Rb3CrF6 [Fm-3m]; r2SCAN with spin-orbit coupling in second variation; r2SCAN orbital moment on the atom with the largest magnetic moment -0.026 μ_B
Mg2AlCr3O8 [R-3m]; r2SCAN with spin-orbit coupling in second variation; r2SCAN orbital moment on the atom with the largest magnetic moment -0.023 μ_B
K2LiCrCl6 [P-3m1]; r2SCAN with spin-orbit coupling in second variation; r2SCAN orbital moment on the atom with the largest magnetic moment -0.017 μ_B
orthorhombic MnCoSi; r2SCAN with spin-orbit coupling in second variation; r2SCAN orbital moment on the atom with the largest magnetic moment 0.013 μ_B
LiMnTe2 [Pnnm]; r2SCAN with spin-orbit coupling in second variation; r2SCAN orbital moment on the atom with the largest magnetic moment 0.043 μ_B
2H-BaMnO3 [P63/mmc]; r2SCAN with spin-orbit coupling in second variation; r2SCAN orbital moment on the atom with the largest magnetic moment -0.012 μ_B
LiCa3RuO6 [R-3c]; r2SCAN with spin-orbit coupling in second variation; r2SCAN orbital moment on the atom with the largest magnetic moment -0.017 μ_B
RbFe2F7 [P-62m]; r2SCAN with spin-orbit coupling in second variation; r2SCAN orbital moment on the atom with the largest magnetic moment 0.009 μ_B
C14 Laves phase TaFe2; r2SCAN with spin-orbit coupling in second variation; r2SCAN orbital moment on the atom with the largest magnetic moment 0.074 μ_B
ordered MnTe0.5Se0.5 [R-3m]; r2SCAN with spin-orbit coupling in second variation; r2SCAN orbital moment on the atom with the largest magnetic moment 0.014 μ_B
WCo7P2 [I4/mmm]; r2SCAN with spin-orbit coupling in second variation; r2SCAN orbital moment on the atom with the largest magnetic moment 0.067 μ_B
ReMnSi [P-62m]; r2SCAN with spin-orbit coupling in second variation; r2SCAN orbital moment on the atom with the largest magnetic moment 0.087 μ_B
RbCrCl4 [P4/mmm]; r2SCAN with spin-orbit coupling in second variation; r2SCAN orbital moment on the atom with the largest magnetic moment -0.025 μ_B
Mn3RhPt4 [I4/mmm]; r2SCAN with spin-orbit coupling in second variation; r2SCAN orbital moment on the atom with the largest magnetic moment 0.023 μ_B
CrWF6 [P312]; r2SCAN with spin-orbit coupling in second variation; r2SCAN orbital moment on the atom with the largest magnetic moment -0.015 μ_B
Ir2FeAl [P4/mmm]; r2SCAN with spin-orbit coupling in second variation; r2SCAN orbital moment on the atom with the largest magnetic moment 0.054 μ_B
FePtF5 [P-1]; r2SCAN with spin-orbit coupling in second variation; r2SCAN orbital moment on the atom with the largest magnetic moment 0.045 μ_B
Zn2GaCr3Se8 [R-3m]; r2SCAN with spin-orbit coupling in second variation; r2SCAN orbital moment on the atom with the largest magnetic moment -0.005 μ_B
Mn2FeSb2 [Ibam]; r2SCAN with spin-orbit coupling in second variation; r2SCAN orbital moment on the atom with the largest magnetic moment 0.022 μ_B
Mg2FeOsO6 [R3]; r2SCAN with spin-orbit coupling in second variation; r2SCAN orbital moment on the atom with the largest magnetic moment 0.013 μ_B
HgMnBr4 [R-3m]; r2SCAN with spin-orbit coupling in second variation; r2SCAN orbital moment on the atom with the largest magnetic moment 0.006 μ_B
MnReCl6 [R3]; r2SCAN with spin-orbit coupling in second variation; r2SCAN orbital moment on the atom with the largest magnetic moment 0.005 μ_B
BaMnGe [P4/nmm]; r2SCAN with spin-orbit coupling in second variation; r2SCAN orbital moment on the atom with the largest magnetic moment 0.004 μ_B
FeBrF2 [P4/nmm]; r2SCAN with spin-orbit coupling in second variation; r2SCAN orbital moment on the atom with the largest magnetic moment 0.047 μ_B